Computed values

[vdW-DF2] ordered In0.5Al0.5O in P6_3/mmc: Voigt–Reuss–Hill shear modulus = 68.90 GPa, isotropic Young's modulus in the Voigt–Reuss–Hill (VRH) scheme = 170.7 GPa, elastic stiffness coefficient c11 = 225.8 GPa, elastic stiffness coefficient c12 = 80.89 GPa, elastic stiffness coefficient c13 = 9.84 GPa, elastic stiffness coefficient c33 = 329.0 GPa
[r²SCAN] ordered Hf2Se0.5S0.5 in P-6m2: ΔHf = -1.1 eV atom⁻¹
[AM05] ScRhAu2 in P4/mmm, -1.5% uniaxial strain along [110]: average DOS within approximately ±0.2 eV of the Fermi level = 0.136 states/eV per atom, ΔE vs. the undeformed cell = 1.703 meV atom⁻¹, axial stress under uniaxial loading (tensile positive) = -2.897 GPa
[r²SCAN] Cu4SnAs10 in R3m, on the lattice of Cu4SnP10: mean nearest-neighbour distance = 2.301 Å, avg. 1NN shell distance (As site) = 2.329 Å
[r2SCAN-L] CuAlTe2 (copper aluminium ditelluride) in R3m, +1.5% uniaxial strain along [1-100]: average DOS within approximately ±0.2 eV of the Fermi level = 0.077 states/eV per atom, ΔE vs. the undeformed cell = 1.205 meV atom⁻¹, axial stress under uniaxial loading (tensile positive) = 0.851 GPa
[HSE06] Pd3PtGeSi3 in P4mm: theoretical E_gap = 0.0 eV
[PBEsol] Ru5Ga in Cmmm, on the lattice of Fe5Ga: average DOS within approximately ±0.2 eV of the Fermi level = 0.888 states/eV per atom
[HSE06] W3TiC4 in Cmmm: average DOS within approximately ±0.2 eV of the Fermi level = 0.343 states/eV per atom
[LDA] NaSe (disodium diselenide) in P-1: atomic volume = 26 A^3/atom
[r²SCAN] LiScCuAl in F-43m, on the lattice of LiScAuAl: mean nearest-neighbour distance = 2.772 Å, average distance from the Cu site to its 8 nearest neighbors = 2.772 Å
[SevenNet-0 (machine-learned potential)] CaFeO4 (calcium ferrate(VI)) in I4_1/a (remark: without LO-TO splitting): highest optical phonon frequency at Γ = 637 cm^-1
[MACE-MPA-0 (machine-learned potential)] AuPbBi in F-43m: atomic volume = 30 A^3/atom
[LDA] CsClF6 in R-3: atomic volume = 15 A^3/atom
[HSE06] PdAuAg in I4mm (remark: doubtful: it includes the strain energy of another functional's geometry): ΔHf = -0.1 eV atom⁻¹
[HISS] Ba3SrTaNbO9 in P3m1: theoretical E_gap = 5.4 eV
[r²SCAN] Ni3Si (trinickel silicide) in I4/mmm: atomic volume = 10 A^3/atom